ωB97M-V//ωB97X-D3(BJ) run on gas-phase ligand exchange GaF3 + Si(CH3)3(N(CH3)2) → Ga(N(CH3)2)F2 + SiF(CH3)3 finished: Eckart tunneling factor at the highest transition state (100 °C) = 1, Eckart tunneling factor at the highest transition state (200 °C) = 1, Eckart tunneling factor at the highest transition state (300 °C) = 1, Eckart tunneling factor at the highest transition state (400 °C) = 1
r2SCAN+rVV10 run on Si(100)-(2×1), with one F on each dimer atom, surface Si atom (bonded to 3 Si, and to O of the adsorbate; 1.5 Å below the adsorbate-free surface's top heavy atom) beside reacted Si(OEt)4 (split into C6H15FO3Si (with F from the slab, with no bond to the surface) and C2H5O (on Si)), coverage 0.85 per nm² (remark: other products may be lower) finished: shortest bond length Si-Si = 2.35 Å, longest bond length Si-Si = 2.43 Å, bond length Si-O (to the adsorbate) = 1.62 Å
DFT (r2SCAN) run on nitrogen-doped InSb (F-43m) with a dopant concentration of 2.3×10²⁰ atoms/cm³ (1.56% of the antimony replaced), ordered neutral dopants, r2SCAN+rVV10 lattice parameters of the pristine host, spin-orbit coupling neglected (remark: the same calculation in HSE06 missed its lab check; the doped cell's gap is inverted; the doped cell is a semimetal) finished: calculated change in the band gap on doping (between the host-like band edges) = -0.377 eV
PBE0-D3(BJ)/SMD//B3LYP-D4 run on the aqueous cleavage of the Hf-O bond of Hf(OH)3-OHf(OH)3 (a cluster model of HfO2) by H3PO4, 6 further explicit waters, etchant at 1 mol/L, a path on which the metal first binds the new group (remark: this method missed its lab check; no saddle was found, so a constrained structure stands in for it; includes the metal's uptake of water; the metal may hold too few waters; forms with a further bridge, which can be much lower, were left out) finished: Gibbs energy of the second transition state relative to the separated reactants (Hf-O breaks, 25 °C) = -94.6 kJ/mol
r2SCAN+rVV10 run on WS2, 6 layers, stacking AbA BcB AbA BcB CaC BcB, stacking written from the bottom layer up, anion sites capitalized finished: lattice constant (fixed at the lone layer's) = 3.173 Å, electrostatic potential step (vacuum above minus below) = -55.3 mV, out-of-plane 2D polarization (positive upward) = -0.490 pC/m
r2SCAN+rVV10 run on free-standing HfO2 slab (parent phase: antipolar orthorhombic Pbca, orientation: (100), cation layers: 7), bare slab, Miller indices for a 10.0 × 5.2 × 5.0 Å cell (remark: not checked against measurements) finished: surface stress along the cell's 5.04 Å edge (positive if tensile) = 0.50 N/m, surface stress perpendicular to the cell's 5.04 Å edge (positive if tensile) = 2.94 N/m, magnitude of the shear surface stress along the cell's 5.04 Å edge = 4.02 N/m
hybrid DFT (HSE06) run on an N vacancy with added 2 H near the interface of SiO2 on the polar faces of GaN, 1.3 Å into the GaN from interface 1, the Ga face, (0001), of GaN against SiO2 (remark: one site in one model; the defect moves or rebonds away from this site; includes a wider rearrangement of the stack; an unsure charge correction; its depth differs with its charge; not checked against measurements) finished: binding energy (positive if bound) relative to 2 free H atoms (Fermi level at mid-gap of GaN) = 4.44 eV
r2SCAN ΔSCF on r2SCAN+rVV10 geometries run on bare AlN(10-10) surface, surface Al atom (bonded to 3 N, and to F of the adsorbate; 0.1 Å below the adsorbate-free surface's top heavy atom) beside intact adsorbed octafluorocyclobutane, adsorbate coverage of 1.08 per nm² (remark: its lab check passed, but had no case like this; its calibration, in a metal, may not carry over) finished: core-level Al 2p3/2 binding energy (from the vacuum level of the adsorbate-free surface, calibrated to one measured line) = 78.44 eV
HSE06-D3(BJ)//r2SCAN+rVV10 run on α-quartz SiO2(0001) surface with a coverage of 9.7 F per nm², etch step (*O)2SiF2 + F(g) → (*O)SiF3 + *O• (F• breaking the Si-O back bond, from the Si side), periodic surface cell, 1.44 nm² in area (remark: this method missed its lab check on barriers; semilocal DFT tends to lower or remove radicals' barriers) finished: activation barrier (from the adsorbed state) = 0.61 eV, transition-state energy (relative to the separated reactants) = 0.56 eV, reverse barrier = 1.00 eV
harmonic transition-state theory on rev-vdW-DF2 run on CH3CC(ads) → CH2CC(ads) + H(ads) on CoSi2(110) with mixed Co/Si termination (remark: this method missed its lab check on barriers) finished: log10 of the forward rate constant in s⁻¹ (200 °C) = 1.0, log10 of the forward rate constant in s⁻¹ (300 °C) = 3.0, log10 of the forward rate constant in s⁻¹ (400 °C) = 4.4, log10 of the backward rate constant in s⁻¹ (300 °C, per site at unit coverages) = 5.9
LAK ΔSCF on r2SCAN geometries run on non-crystalline In–Ga–Zn oxide with [In]:[Ga]:[Zn] = 4:1:1, O atom (of those within 4 Å) whose 1s level changes most at an O vacancy holding one H (charge +1) (remark: not checked against measurements; a learned potential made the glass; some sites include a lasting rearrangement of the glass) finished: scatter (1σ) of the core-level O 1s binding-energy shift (over 21 sites) = 0.39 eV
DFT (r2SCAN) run on amorphous gallium zinc oxide with an atomic Ga:Zn ratio of 2:1, Ga atom (bonded to 4 O; 3.37 Å from the defect) at interstitial H (charge -1; as H on metal; nearest metals Zn at 1.7 Å, Ga at 1.7 Å, Ga at 2.8 Å, Ga at 3.0 Å and Ga at 3.4 Å) (remark: not checked against measurements; a learned potential made the glass; usually not the lowest form at this charge; without the cell's charged background, about 0.2 eV higher per unit of positive charge; with the core hole its sign may differ) finished: initial-state Ga 1s binding-energy shift (relative to its element's mean in the defect-free film) = -0.16 eV, initial-state Ga 1s binding-energy shift (relative to the same atom without the defect) = -0.07 eV
LAK ΔSCF on r2SCAN geometries run on m-HfO2(010) between two Mo(110) contacts (5.6 extra O/nm²), O atom (bonded to 1 Hf at 1.97 Å and 2 Mo at 2.00 to 2.08 Å; 4.1 Å from the defect's centre; 1.2 Å outside the electrode's outer plane) at Al on Hf's site (3.3 Å into the monoclinic HfO2(010) from the electrode's outer plane) in a stack (remark: atoms' shifts narrowly missed their lab check; one small model of the interface; atoms move off their sites) finished: core-level O 1s binding-energy shift (relative to the same atom without the defect) = 0.40 eV
harmonic transition-state theory on optB88-vdW//rev-vdW-DF2 run on reaction Rh(hfac)(CO)2* → Rh(CO)2* + hfac* on Rh(111) precovered with 11.4 Al per nm², 1.57 nm² cell, hfac: hexafluoroacetylacetonate (remark: the same calculation in rev-vdW-DF2 missed its lab check on clean surfaces' barriers; the surface itself rearranges; it may split as it lands; the layer has a lower arrangement that the search missed; the search may have missed a lower arrangement of the layer; may be too fast, as any rise to the separated fragments isn't counted) finished: log10 of the forward rate constant in s⁻¹ (200 °C) = 7.2, log10 of the forward rate constant in s⁻¹ (300 °C) = 8.2, log10 of the forward rate constant in s⁻¹ (400 °C) = 8.9
ωB97M-V//ωB97X-D3(BJ) run on post-reactive complex for WO2Cl2 + AlH(CH3)2 → WH(O)2Cl + Al(CH3)2Cl (ligand exchange, gas phase), singlet state (remark: not checked against measurements) finished: enthalpy at 298 K relative to the separated reactants = -166.3 kJ/mol
HSE06 on r2SCAN+rVV10 geometries run on GaN (wurtzite), Zn content 8.33% and Si content 8.33% of cation sites, Ga40Zn4Si4N48 SQS (one configuration), (0001) film strained biaxially by +2%, homogeneous +P to -P or reverse switching through the layered hexagonal structure finished: calculated band gap (at the transition state) = 2.8 eV
binary-encounter-Bethe (BEB) theory on Hartree-Fock orbitals with an ωB97M-V threshold run on gaseous GeBr2, name: dibromogermylene (remark: this method missed its lab check) finished: peak total electron-impact ionization cross section = 11.5 Å²
harmonic transition-state theory on RPBE//rev-vdW-DF2 run on the reaction Hf(NH3)Cp2Cl2* → Hf(NH3)Cp2Cl* + Cl* on Hf/N-terminated HfN(100) (remark: no saddle, as the path falls straight to the products) finished: log10 of the forward rate constant in s⁻¹ (200 °C) = 12.8, log10 of the forward rate constant in s⁻¹ (300 °C) = 12.9, log10 of the forward rate constant in s⁻¹ (400 °C) = 13.0, log10 of the backward rate constant in s⁻¹ (300 °C, per site at unit coverages) = 4.9
r2SCAN on r2SCAN+rVV10 geometries run on hydroxylated anatase TiO2(001), with 4.7 terminal OH per nm², surface Ti atom (bonded to 5 O, and to Cl of the adsorbate; 1.6 Å below the adsorbate-free surface's top heavy atom; one of 2 alike) beside intact adsorbed TiCl4, coverage 0.78 per nm² (remark: the real surface's full reconstruction is left out; a bond of the surface opens) finished: Bader charge of Ti (ground state) = 2.27 e, Bader charge of Ti (with the core hole, counting its charge) = 2.07 e, range of the initial-state Ti 2p3/2 shifts over the like atoms (highest less lowest) = 0.10 eV
RPBE ΔSCF on r2SCAN+rVV10 geometries run on bare Al(111) slab, Si atom (bonded to 3 Cl and Si) of intact adsorbed Si2Cl6, adsorbate coverage of 0.91 per nm² (remark: its lab check passed, but had no case like this; partly dissociated, with a bond stretched by over 18%; at best metastable, as a reacted form is lower) finished: core-level Si 2p3/2 binding energy (from the Fermi level, calibrated to one measured line) = 102.24 eV
B3LYP-D4/C-PCM run on the second transition state in the aqueous cleavage of the Si-N bond of SiCl(OH)2-NHSiH3 (a cluster model of nitride with leftover Cl) by HO2⁻ (keeping its O-O bond), 3 further explicit waters, etchant at 1 mol/L, associative path; at this point: H transfer finished: Si-N distance (bond to the leaving group) = 1.816 Å, magnitude of the imaginary frequency = 510 cm-1
hybrid DFT (HSE06) run on N on As's site with added H near the interface of Al2O3 on As-terminated In0.5Ga0.5As(001), 3.8 Å into the In0.5Ga0.5As from interface 1, the upper As-terminated (001) face of In0.5Ga0.5As against Al2O3 (remark: one site in one model; one charge is only metastable; includes a wider rearrangement of the stack; this method missed its lab check) finished: transition level above valence band of In0.5Ga0.5As (+1/-1) = 0.66 eV, transition level above valence band of In0.5Ga0.5As (0/-1) = 0.57 eV
DFT (r2SCAN) run on added Ga atom in a-Ru46W28N26, relaxed from the largest voids, site-averaged (remark: this method missed its lab check; a learned potential made the glass; the glass settled further at some sites; an estimate, as the glass settled further at some sites; single hops understate the barrier to diffusion) finished: solution energy at the easiest hop's saddle (against bulk Ga) = 1.26 eV
HSE06 on r2SCAN geometries run on added Tl atom in a-Al2O3, most stable site in each amorphous cell, cell-averaged (remark: not checked against measurements; a learned potential made the glass; charge or spin leaves the guest in some cells; an electronic state is unsure) finished: transition level above valence band (+1/0) = 4.89 eV
r2SCAN+rVV10 run on free-standing (101) slab of tetragonal (P42/nmc) Hf0.5Zr0.5O2 with 6 cation layers, orientation referred to a 3.6 × 3.6 × 5.2 Å cell, alternate Hf and Zr planes, clean slab, 2 Lu replacing Hf and 1 O vacancy per 45 Å² lateral cell, dopants at the surface cation layer (remark: this method missed its lab check; the doped film is only metastable; the doped film is only metastable with the dopants in the middle; includes a rearrangement of a face with the dopants in the middle) finished: segregation energy from the film's middle (negative if favorable) = -0.441 eV per Lu
G0W0@ωB97X-D3(BJ)//ωB97X-D3(BJ) run on gaseous In(OiPr)2, name: diisopropoxoindium (remark: not checked against measurements) finished: binding energy of occupied level 19 (counted from the highest, with levels of like energy grouped) = 22.4 eV, binding energy of occupied level 20 (counted from the highest, with levels of like energy grouped) = 23.6 eV, binding energy of occupied level 21 (counted from the highest, with levels of like energy grouped) = 24.1 eV, binding energy of occupied level 22 (counted from the highest, with levels of like energy grouped) = 24.4 eV, binding energy of occupied level 23 (counted from the highest, with levels of like energy grouped) = 24.6 eV, binding energy of occupied level 24 (counted from the highest, with levels of like energy grouped) = 29.6 eV
DFT (PBEsol) run on LiF (space group Fm-3m), under uniaxial tension along [111], all other stress components relaxed (remark: past the first instability in r2SCAN) finished: true tensile stress (at 17.5% tensile strain) = 22.1 GPa, true tensile stress (at 20% tensile strain) = 24.5 GPa, true tensile stress (at 22.5% tensile strain) = 26.5 GPa, true tensile stress (at 25% tensile strain) = 28.4 GPa, true tensile stress (at 27.5% tensile strain) = 30.1 GPa, true tensile stress (at 30% tensile strain) = 31.5 GPa
DFT (PBEsol) run on Pca2₁ ZrO2 with 6.25% Er on cation sites, compensated by vacancies on 1.56% of O sites, (111) epitaxial film, 0% biaxial strain, alloy modeled by one Zr30Er2O63 SQS, polarization reversal of 32 formula units along the lowest path found without constraints (remark: not checked against measurements) finished: switching barrier = 27.9 meV per formula unit
DFT (r2SCAN) run on amorphous indium gallium oxide with an atomic In:Ga ratio of 1:5, O atom (bonded to 2 Ga; to 3 Ga without the defect; 3.54 Å from the defect) at an O vacancy holding one H (charge -1; as H on metal; the missing O was bonded to 3 Ga; nearest metals Ga at 1.8 Å, Ga at 1.8 Å, Ga at 2.6 Å, Ga at 3.4 Å and Ga at 3.5 Å) (remark: not checked against measurements; a learned potential made the glass; metals trap two of the electrons, and in HSE06 such forms are almost never as stable as charge +1; includes a lasting rearrangement of the glass; without the cell's charged background, about 0.2 eV higher per unit of positive charge; with the core hole its sign may differ) finished: initial-state O 1s binding-energy shift (relative to its element's mean in the defect-free film) = -0.73 eV, initial-state O 1s binding-energy shift (relative to the same atom without the defect) = -0.62 eV
r2SCAN+rVV10//rev-vdW-DF2 run on decomposition of surface-bound MoO2Br2 to surface-bound MoOBr2 and O on Mo(110) with 3.6 coadsorbed C2H5 per nm², slab area 1.12 × 10⁻¹⁴ cm² per cell (remark: the same calculation in rev-vdW-DF2 missed its lab check on clean surfaces' barriers; the layer rearranges into a higher form than its reference, and a lower one may exist) finished: activation barrier from the adsorbed reactant = 0.10 eV
ωB97M-V//ωB97X-D3(BJ) run on the product complex of the gas-phase abstraction WCl6 + GeH3 → WCl5 + GeH3Cl, doublet (remark: not checked against measurements; strong spin-orbit coupling is left out) finished: enthalpy at 298 K relative to the separated reactants = -244.3 kJ/mol
r2SCAN+rVV10 run on α-Al2O3(0001) hydroxylated to 15.3 bridging OH/nm², reaction O-H* + GeMe4 → O-GeMe3* + CH4 (first ligand exchange), simulation box cross-sectional area: 1.37 nm2 (remark: charges from the smooth valence density) finished: Bader charge of the reacting H atom at the transition state = 0.65 e, Bader charge of the reacting Ge atom at the transition state = 1.71 e, Bader charge of the reacting C atom at the transition state = -0.35 e